Computed values

Formula & Space group & Functional & Density of states within about 0.4 eV of the Fermi energy [states/eV per atom] \\
\hline
Ce4B3C5 & Pmm2 & r2SCAN meta-GGA & 0.664 \\